With DFT-r2SCAN, we obtain for La3Ni (Pnma, no. 62) a bulk modulus of 24 GPa. With r2SCAN+rVV10, we obtain for C9H7ClN2S2 (P21) a bulk modulus of 11 GPa.